Formula	Case	Functional	Remark	Result
bare Mo(110)	inhibitor layer of butyl(dimethylamino)dimethylsilane (bound by SiMe2(nBu)(NMe2) → SiC8H20N* + ½ H2), 1.54 nm² cell	rev-vdW-DF2//r2SCAN+rVV10	r2SCAN+rVV10 missed its lab check on layers' densities and losses; its electronic state is in doubt	incremental reaction energy per molecule from 2 to 2.6 molecules per nm² -0.33 eV
bare monoclinic HfO2(001)	ordered monolayer of the amine C10H6F17N (R-NH2 → RNH2*, R = 1H,1H,2H,2H-perfluorodecyl)	optB88-vdW on rev-vdW-DF2 geometries	not checked against measurements; a small difference, which magnifies errors; at one density or more, includes a rearrangement of the surface	reaction energy per additional molecule as coverage goes from 1.90 to 2.53 nm⁻² (negative if favourable) -3.4 eV; reaction energy per additional molecule as coverage goes from 2.53 to 3.79 nm⁻² (negative if favourable) -2.5 eV
amorphous SiO2 surface with an OH density of 4.1 nm⁻²	inhibitor layer of 1,2-ethanedithiol (bound by ethanedithiol → C2H5S2* + H*, opening a bond of the surface), A = 1.45 nm² per cell	ωB97M-V//r2SCAN+rVV10	r2SCAN+rVV10 missed its lab check on layers' densities and losses; one patch of a glass that a learned potential made; sensitive to the site; the slab has a lower form; this layer may not form	incremental reaction energy per molecule from 0 to 0.7 molecules per nm² -1.28 eV; incremental reaction energy per molecule from 0.7 to 1.4 molecules per nm² 0.01 eV; incremental reaction energy per molecule from 1.4 to 2.1 molecules per nm² -0.20 eV; incremental reaction energy per molecule from 2.1 to 2.8 molecules per nm² -0.21 eV; incremental reaction energy per molecule from 2.8 to 3.4 molecules per nm² -0.33 eV; incremental reaction energy per molecule from 3.4 to 4.1 molecules per nm² 0.19 eV
hydroxylated α-Al2O3(0001), with 15.3 bridging OH per nm²	ordered monolayer of the silanetriol C12H28O3Si (O-H* + R-Si(OH)3 → O-Si(OH)2R* + H2O, R = dodecyl)	optB88-vdW on rev-vdW-DF2 geometries	not checked against measurements; the silanes aren't cross-linked; a small difference, which magnifies errors	reaction energy per additional molecule as coverage goes from 3.41 to 5.11 nm⁻² (negative if favourable) -0.4 eV
pristine W(110)	inhibitor layer of ethanethiol (bound by EtSH → C2H5S* + ½ H2), A = 1.48 nm² per cell	RPBE//r2SCAN+rVV10	r2SCAN+rVV10 missed its lab check on layers' densities and losses	incremental reaction energy per molecule from 4.7 to 5.4 molecules per nm² -0.45 eV
clean copper (100) surface	ordered monolayer of the alkyne C10H18 (R-C≡CH → RCC* + ½ H2, R = octyl)	BEEF-vdW on rev-vdW-DF2 geometries	not checked against measurements; a small difference, which magnifies errors	reaction energy per additional molecule as coverage goes from 3.94 to 4.51 nm⁻² (negative if favourable) -0.9 eV; reaction energy per additional molecule as coverage goes from 4.51 to 5.26 nm⁻² (negative if favourable) -1.4 eV
bare TiN(100)	ordered monolayer of the phosphonic acid C4H11O3P (R-PO(OH)2 → RPO3H* + ½ H2, R = butyl)	r2SCAN+rVV10 on rev-vdW-DF2 geometries	not checked against measurements; a small difference, which magnifies errors	reaction energy per additional molecule as coverage goes from 3.20 to 3.74 nm⁻² (negative if favourable) -3.6 eV; reaction energy per additional molecule as coverage goes from 3.74 to 4.48 nm⁻² (negative if favourable) -3.7 eV
pristine (101) face of TiO2 in the anatase structure	ordered monolayer of the phosphonic acid C2H7O3P (R-PO(OH)2 → RPO3H* + H*, R = ethyl, H* on a surface anion)	r2SCAN+rVV10 on rev-vdW-DF2 geometries	not checked against measurements; a small difference, which magnifies errors	reaction energy per additional molecule as coverage goes from 2.58 to 3.45 nm⁻² (negative if favourable) -2.2 eV
pristine Ru(0001)	inhibitor layer of pentanenitrile (bound by BuCN → C5H8N* + ½ H2), A = 1.57 nm² per cell	optB88-vdW//r2SCAN+rVV10	r2SCAN+rVV10 missed its lab check on layers' densities and losses	incremental reaction energy per molecule from 0 to 0.6 molecules per nm² -1.31 eV; incremental reaction energy per molecule from 0.6 to 1.3 molecules per nm² -1.25 eV; incremental reaction energy per molecule from 1.3 to 1.9 molecules per nm² -1.08 eV; incremental reaction energy per molecule from 1.9 to 2.5 molecules per nm² -0.77 eV; incremental reaction energy per molecule from 2.5 to 3.2 molecules per nm² 0.57 eV